- Ti3GeO8 (C222): PBEsol, with HSE06's band energies percentage of hole resistivity due to acoustic phonon scattering (rounded to the nearest 5%) 5 %, τ$_m$ (holes) 11 fs, μ$_p$ along the axis of maximum hole mobility, from full matrix elements 6 cm² V⁻¹ s⁻¹, magnitude of the Seebeck coefficient at a hole concentration of 10¹⁸ cm⁻³ in that model 660 uV/K, hole density-of-states effective mass (HSE06 bands) 6.13 m0, p-type weighted mobility μ$_p$(m$_d$*/m$_0$)^(3/2) 87 cm² V⁻¹ s⁻¹
- Ba$_2$Hf$_7$O$_{16}$ (R-3, #148): HSE06 phonon thermal conductivity in the direction of highest conductivity at 300 K from HSE06 Boltzmann transport calculations 5.89 W/m-K
- CH2ON4 (P41212): HSE06 calculated electronic band gap 5.94 eV
- NPr$_2$ (P-3m1, #164): r2SCAN V/N 25.5 A^3/atom
- Gd3Y5O12 (P1): r2SCAN bulk modulus 146 GPa
- Ag$_4$Ga$_2$Na (P4$_2$/mnm, #136): r2SCAN pressure coefficient dν/dP of the highest optical mode at Γ 5.73 cm⁻¹ per GPa, Gruneisen parameter of the highest-frequency Gamma-point phonon 2.11, Raman pressure coefficient ∂ω/∂p (highest-frequency Raman line) 5.21 cm⁻¹ per GPa, lowest mode Grüneisen parameter among Γ-point phonons above 50 cm⁻¹ 0.02, B (hydrostatic compression) 69 GPa
- LiTiO(AsO4) (Pnma): HSE06 static dielectric constant ε$_0$ 12.1
- Cu$_4$HfTe$_4$ (I-42m, #121): an optimally tuned hybrid (PBE-based) short-range HFX fraction α$_{SR}$ (tuned) 27.9 %, mean-square spread of the Wannier orbital chosen for optimal tuning 3.43 Å²
- LiS$_2$Sc (R-3m, #166): r2SCAN V/N 17.9 A^3/atom
- Cu$_{16}$Mg$_6$Si$_7$ (Fm-3m, #225): PBEsol bulk modulus 123 GPa
- Mg$_2$N$_2$Sr (P-3m1, #164): derived from first-order quasi-harmonic phonons in HSE06 (with r2SCAN's k-mesh correction) HSE06-calculated strength of the thermoelastic relaxation at 300 K 14.23 parts per thousand
- InSbSe (C2/m, #12): r2SCAN+rVV10 calculated electronic band gap 0.00 eV
- LaO$_6$RhSb (P312, #149): r2SCAN bulk modulus 145 GPa
- H$_2$O$_5$V$_2$ (C2/m, #12): r2SCAN+rVV10 modulus of rigidity 32 GPa, Young's modulus E 84 GPa
- wurtzite CdTe, (10-10) surface plane: r2SCAN+rVV10 valence band maximum below the vacuum level 5.54 eV; vs experimental value: CdTe (F-43m): ionisation energy 5.78 eV
- HfGeTe3 (Pnma): r2SCAN+rVV10 κ-weighted median phonon MFP (r2SCAN, BTE, 300 K) 15.2 nm, r2SCAN BTE 4ph share of heat-carrying phonon scattering at T = 300 K 9.5 %